When an F atom (bonded to 3 La of the surface) of reacted ClF3 (split into ClF (on La) and 2 × F (on La)) on adsorbate-free hexagonal La2O3(0001) (areal coverage of 0.83 per square nanometer) is calculated with r2SCAN ΔSCF on r2SCAN+rVV10 geometries (remark: not checked against measurements; other products may be lower), the initial-state contribution to the F 1s XPS shift relative to F bonded to Cl in the isolated ClF3 molecule, averaged over 3 such atoms is -3.73 eV.

When an F atom (in F5W; bonded to W; F-W 1.83 Å; one of 3 alike) of the adsorbed product of the step WF6 → WF5* + F* on bare wurtzite ZnO(10-10) surface (areal coverage of 0.75 per square nanometer) is calculated with r2SCAN ΔSCF on r2SCAN+rVV10 geometries (remark: not checked against measurements; the product may have lower forms), the initial-state contribution to the F 1s core-level shift relative to F bonded to W in gas-phase WF6 is -0.71 eV.

When an F atom (in F4W; bonded to W; accepting an H bond from O; one of 2 alike) of the adsorbed product of the step O-H* + O-WF5* → (O)2WF4* + HF (earlier: WF6 binds at O-H and loses F as HF) on α-cristobalite SiO2(101) surface with 4.9 single silanol groups per nm² (areal coverage of 0.61 per square nanometer) is calculated with r2SCAN ΔSCF on r2SCAN+rVV10 geometries (remark: not checked against measurements; the product may have lower forms), the initial-state contribution to the F 1s core-level shift relative to F bonded to W in gas-phase WF6 is -0.55 eV.

When an F atom (in FS; bonded to S) of reacted SF4 (split into FS (on Si) and 3 × F (on Si)) on bare Si(100) in the p(2×2) buckled-dimer reconstruction (areal coverage of 0.85 per square nanometer) is calculated with r2SCAN ΔSCF on r2SCAN+rVV10 geometries (remark: not checked against measurements; other products may be lower), the initial-state contribution to the F 1s XPS shift relative to F bonded to S in the isolated SF4 molecule, averaged over 4 such atoms is -1.15 eV.

We ran r2SCAN ΔSCF on r2SCAN+rVV10 geometries on an F atom (in F5W; bonded to W; F-W 1.88 Å) of the adsorbed product of the step S-H* + WF6 → S-WF5* + HF on zinc-blende ZnS(110) with mixed molecular and dissociated H2S, one per top Zn, one third as SH and H (areal coverage of 0.82 per square nanometer) (remark: not checked against measurements; the surface is metastable, as it has a lower form; the product may have lower forms) and found that its initial-state contribution to the F 1s core-level shift relative to F bonded to W in gas-phase WF6 is -2.29 eV.

When an F atom (bonded to C; one of 3 alike) of intact adsorbed CF3I on uncovered (111) face of copper (areal coverage of 1.14 per square nanometer) is calculated with r2SCAN ΔSCF on r2SCAN+rVV10 geometries (remark: not checked against measurements), the F 1s BE shift, initial-state part (adsorbate-free surface WF added, reference: F bonded to C in gas-phase CF3I) is 0.32 eV.

When an F atom (bonded to Al of the surface) of intact adsorbed SF4 on bare α-Al2O3(0001) (coverage 0.73 per nm²) is calculated with r2SCAN ΔSCF on r2SCAN+rVV10 geometries (remark: not checked against measurements; partly dissociated, with a bond stretched by over 18%; at best metastable, as a reacted form is lower), the initial-state part of the F 1s shift (relative to F bonded to S in gaseous SF4, 1.66 Å from its heavy neighbour) is -0.30 eV.

When an F atom (bonded to W; F-W 1.85 Å) of intact adsorbed WF6 on clean (-111) face of ZrO2 in the monoclinic phase (areal coverage of 0.75 per square nanometer) is calculated with r2SCAN ΔSCF on r2SCAN+rVV10 geometries (remark: not checked against measurements; at best metastable, as a reacted form is lower), the initial-state contribution to the F 1s core-level shift relative to F bonded to W in gas-phase WF6 is -1.44 eV.